bare Mo(110), ordered monolayer of the alkyne C6H10 (R-C≡CH → RCC* + ½ H2, R = butyl), 4.77 molecules per nm², 1 per cell / BEEF-vdW on rev-vdW-DF2 geometries (remark: this kind of calculation missed its lab check; such changes were mostly too negative) / ΔWF upon coating: -0.75 eV
a-Si$_3$N$_4$ slab terminated by NH$_2$ (4.3 nm⁻²) and NH (4.3 nm⁻²), tetrakis(ethylmethylamido)hafnium adsorbed on a full inhibitor layer of acetylacetone (enol) (bound by Hacac + NH2* → C5H7O2* + NH3; 3.4 per nm²), 1.16 nm² surface unit cell / r2SCAN+rVV10 (remark: not checked against measurements; one patch of a glass that a learned potential made; the slab has a lower form) / molecular adsorption energy (negative if bound): -0.90 eV
an isolated pair of neutral Ar and Ga atoms, lowest electronic state found, classical scattering by the repulsive part of the potential, by centre-of-mass energy / scalar-relativistic PBE0 (remark: not checked against measurements) / momentum transfer cross-section σ$_{mt}$ at a collision energy of 100 eV: 3.59 Å² / momentum transfer cross-section σ$_{mt}$ at a collision energy of 300 eV: 2.03 Å² / momentum transfer cross-section σ$_{mt}$ at a collision energy of 1000 eV: 1.03 Å² / momentum transfer cross-section σ$_{mt}$ at a collision energy of 3000 eV: 0.500 Å²
isolated Cu adatom at an Ta-alloyed A-type step edge on Cu(111) (Ta in alternate edge sites) / RPBE (remark: the same calculation in r2SCAN+rVV10 missed its lab check on barriers; the added element's arrangement is assumed) / E$_d$ on the upper terrace (hop mechanism): 0.062 eV / hop barrier for an adatom attached at the step's foot, moving along the step: 0.318 eV / hopping barrier for interlayer transport down the step, measured from the upper-edge site: 0.233 eV / ES barrier for descent by hopping, E$_{saddle}$(step) − E$_{saddle}$(terrace): -0.204 eV / E$_a$ for step descent by exchange (initial state at the upper step edge): 0.129 eV / step-edge (Ehrlich–Schwoebel) barrier for interlayer exchange, descent saddle minus terrace saddle: -0.308 eV
HfF$_4$ (100) surface, reaction Hf* + 4 F* + 3 SiI4(g) → Hf vacancy + HfFI3(g) + 3 SiFI3(g) at a top Hf atom (originally bonded to 6 F), surface unit cell of 1.52 nm² / rev-vdW-DF2//r2SCAN+rVV10 (remark: r2SCAN+rVV10 missed its lab check on which materials etch) / overall reaction energy per atom removed: 2.28 eV
gas-phase reaction Ti(vinyl)Cl3 → TiHCl3 + C2H2 / CCSD(T)//ωB97M-V (remark: not checked against measurements; the saddle lies below the separated products) / enthalpy of activation at 298 K (one step): 177.0 kJ mol⁻¹
amorphous indium gallium zinc oxide with an atomic ratio of In:Ga:Zn = 2:3:1, O atom (bonded to 3 In; 3.38 Å from the defect) at an O vacancy (charge 0; the missing O was bonded to 2 In and 1 Ga; nearest metals In at 2.2 Å, In at 2.3 Å, Ga at 2.9 Å, In at 3.0 Å and Zn at 3.4 Å) / LAK on r2SCAN geometries (remark: such values missed their lab check; a learned potential made the glass; it may ionize in a larger cell; the sign means little, as η is near 1) / C_Q(¹⁷O): -3.94 MHz
Al- and Nb-codoped o-HfO$_2$ (Pca2₁), Al at 12.5% and Nb at 12.5% of the cation sublattice, unstressed, one Hf$_{24}$Al$_4$Nb$_4$O$_{64}$ SQS, +P to −P along the lowest unconstrained path located, 32 f.u. switched / HSE06 on r2SCAN+rVV10 geometries (remark: the saddle is unconfirmed) / calculated energy gap (at the transition state): 4.89 eV
amorphous InGaZnO4, O atom (bonded to 1 In, 1 Ga and 1 Zn; 3.49 Å from the defect) at an O vacancy (charge +2; the missing O was bonded to 3 In; nearest metals In at 2.1 Å, In at 2.2 Å, In at 2.2 Å, Zn at 3.0 Å and In at 3.2 Å) / DFT (r2SCAN) (remark: not checked against measurements; a learned potential made the glass; without the cell's charged background, about 0.2 eV higher per unit of positive charge; with the core hole its sign may differ) / O 1s BE shift (initial state only) vs. mean O BE of the defect-free film: -0.59 eV / initial-state O 1s core-level shift (CLS) from the same atom's binding energy in the pristine structure: -0.11 eV
isolated neutral F–Cr diatomic system, lowest state found, referenced to the free atoms / scalar-relativistic Hartree-Fock (remark: not checked against measurements) / energy relative to the separated atoms at R = 0.4 Å: 919.7 eV / energy relative to the separated atoms at R = 0.45 Å: 657.2 eV / energy relative to the separated atoms at R = 0.5 Å: 467.8 eV / energy relative to the separated atoms at R = 0.6 Å: 245.7 eV / energy relative to the separated atoms at R = 0.7 Å: 137.6 eV / energy relative to the separated atoms at R = 0.8 Å: 82.34 eV
gaseous Ru(CO)4(NH3)⁻, doublet, in loosely held pieces, anion of: amminetetracarbonylruthenium / ωB97X-D3(BJ) / E$_{ZPE}$: 1.831 eV
elemental silicon, substitutional Ir, most favourable atomic arrangement for each defect charge / DFT (r2SCAN) (remark: the spin is unsure) / relaxation volume for q = -1, E$_F$ at the VBM: -3.8 Å³ / relaxation volume for q = -1, E$_F$ at the CBM: -1.0 Å³ / lower bound over defect orientations of the formation energy change per unit tensile biaxial strain in the (001) plane, charge -1, Fermi level at VBM: -48 meV/% / maximum dE_f/dε over defect orientations for biaxial tensile strain in the (001) plane, q = -1, E$_F$ at the VBM: 68 meV/% / minimum ∂E$_{form}$/∂ε over orientations, uniaxial tension along [110] with lateral relaxation, charge state -1, Fermi level at E$_v$: -104 meV/% / upper limit over orientations of the formation energy vs. tensile strain slope, uniaxial stress along [110], charge -1, Fermi energy at the valence band edge: 59 meV/%
H interstitial near the Ge(001) interface with GeO$_2$, host a-GeO$_2$, depth from interface 1: 0.8 Å, bonded neighbors: 1 O at q = +1, 1 O at q = -1 / hybrid DFT (HSE06) (remark: one site in one model; one charge is only metastable; the H stays a proton, with its electrons on the stack's own atoms; this method missed its lab check; includes rebonding) / vertical transition level relative to the Ge valence band maximum, q = 0 → +1: -0.10 eV / reorganisation energy released in charge state +1 after vertical charge transition from 0: 0.96 eV / offset ΔQ of the potential energy minima in the configuration coordinate diagram, +1/0: 15.7 amu^½ Å
ruthenium monoaluminide [Pm$\bar{3}$m], Ar bound to the Ru vacancy, 8 Al and 6 Ru around the argon atom / RPBE on rescaled r2SCAN geometries (remark: not checked against measurements; the small cell strains the interstitial, raising its energy) / binding energy E$_b$ between the vacancy and the Ar interstitial (zero-point vibrations omitted, positive if binding is favourable): 5.73 eV / Ar–vacancy binding energy (relative to interstitial Ar, positive for attraction, with r2SCAN ZPE correction): 5.75 eV
freestanding (111)-oriented HfO$_2$ thin film 5 cation layers thick, cut from the ferroelectric orthorhombic Pca2_1 phase, bulk polarization along c, 1×2 supercell, F⁻ bound to the positive termination and F in place of O on the negative one, 1 of each per 90 Å² cell / r2SCAN+rVV10 (remark: not checked against measurements) / mean bond length of fluorine with 2 cation neighbours on the negatively polarised face: 2.16 angstrom / average Bader charge of F bonded to 2 cations at the negative polar face: -0.78 e / mean bond length of oxygen with 2 cation neighbours on the negatively polarised face: 1.99 angstrom / average Bader charge of O bonded to 2 cations at the negative polar face: -1.26 e / mean bond length of oxygen with 3 cation neighbours on the negatively polarised face: 2.13 angstrom / average Bader charge of O bonded to 3 cations at the negative polar face: -1.33 e
amorphous indium gallium zinc oxide with an atomic ratio of In:Ga:Zn = 5:1:6, Zn atom (bonded to 4 O; 2.48 Å from the defect) at interstitial H (charge +1; as a hydroxyl; nearest metals Zn at 2.5 Å, In at 2.5 Å, Ga at 2.6 Å, Zn at 2.7 Å and Zn at 3.0 Å) / DFT (r2SCAN) (remark: not checked against measurements; a learned potential made the glass; includes a lasting rearrangement of the glass; without the cell's charged background, about 0.2 eV higher per unit of positive charge; with the core hole its sign may differ) / Zn 1s BE shift (initial state only) vs. mean Zn BE of the defect-free film: -0.16 eV / initial-state Zn 1s core-level shift (CLS) from the same atom's binding energy in the pristine structure: 0.07 eV